formula, case, theory, remark, Bader charge of the reacting N atom at the transition state [e], Bader charge of the reacting H atom at the transition state [e], Bader charge of the reacting Hf atom at the transition state [e], Bader charge of the reacting Cl atom at the transition state [e]
amorphous Si3N4 functionalized with fluorine at 4.3 atoms/nm² and NH at 4.3 groups/nm², "reaction N-H* + HfCl4 → N-HfCl3* + HCl, 1.16 nm² periodic slab model", r²SCAN+rVV10, one patch of a glass that a learned potential made; the slab has a lower form, -2.11, 0.40, 2.44, -0.50